r2SCAN molecular dynamics run on Si (Fd-3m), knocked-on silicon atom, PKA coordinated by 4 Si, 144-atom supercell, 0 K, recoil direction [-0.04 -0.73 1], 35° from the direction to a bonded neighbor, impact parameter 0.6 Å with the Si atom 3.8 Å ahead, single trajectory, PKA energy 27.1 eV (remark: from the last frame, without relaxing) finished: number of surviving Si vacancies = 1, residual misplaced atom count (interstitial, shifted or anti-site) = 1, like-atom replacement count = 2, final PKA displacement = 4.3 Å
LC-ωPBE-D3(BJ)/SMD//B3LYP-D4 run on the aqueous cleavage of the B-F bond of [B(OH)F2-F]⁻ by OH⁻, 3 further explicit waters, etchant at 1 mol/L, dissociative path (remark: this method missed its lab check; continuum solvation is poor at so high a charge) finished: G(reactant complex) − G(separated reactants) at 25 °C = 39.0 kJ mol⁻¹, Gibbs energy of the first transition state relative to the separated reactants (B-F breaks, 25 °C) = 91.8 kJ/mol, free energy of the bond-cleaved intermediate (no replacement group bound) with respect to the isolated reactants at 25 °C = 72.8 kJ mol⁻¹, Gibbs energy of the B–O bond-forming transition state (TS2) at 25 °C measured from the reactants at infinite separation = 93.0 kJ mol⁻¹, ΔG_PC relative to isolated reactants (T = 25 °C) = -2.8 kJ mol⁻¹